Formula & System & Method & Remark & Result \\
\hline
an O vacancy with added S near the interface of Al2O3 on GaN(0001) & 0.8 Å into the amorphous Al2O3 from interface 1, the Ga face, (0001), of GaN against Al2O3 & r2SCAN & one site in one model; one charge is only metastable; the same calculation in HSE06 missed its lab check & transition level above valence band of GaN (+1/0) -0.35 eV \\
N vacancy near the interface of SiO2 deposited on the polar faces of GaN & 0.7 Å into the GaN from interface 2, the N face, (000-1), of GaN against SiO2, at a site bonded to 3 Ga + 1 Si & TASK & one site in one model; the defect moves or rebonds away from this site; includes a wider rearrangement of the stack; the same calculation in HSE06 missed its lab check & transition level above valence band of GaN (+3/+1) 0.99 eV \\